monoclinic Na2(NO2)(NO3) (C2, #5) by HSE -> calculated energy gap 4.7 eV
monoclinic CuGaAlO2(PO4) (Cc, #9), (010) surface plane by r²SCAN -> specific surface energy 0.6 J/m^2